Simulation summary

When Lu2NO in R-3m is calculated with BEEF-vdW, the electronic DOS in a window of about ±0.4 eV centered on the Fermi energy is 0.228 states/eV per atom.
We ran DFT-LDA on ZrTiTe4 in P2/m (+2.4% biaxial strain in the (100) plane, other dimensions held) (remark: doubtful: the average over energy may be far from the value at the Fermi level itself, and can even change the other way) and found that its electronic DOS in a window of about ±0.2 eV centered on the Fermi energy is 0.407 states/eV per atom.
When As₄Ba₃Bi in #71 (+2.25% uniaxial strain along [001]) is calculated with HISS, the volume is 34 Å³ per atom.
We ran PBE0 on CrRbSe₄Sn in #1 (P1 order with 56% unlike pairs) and found that its calculated band-gap energy is 1.9 eV.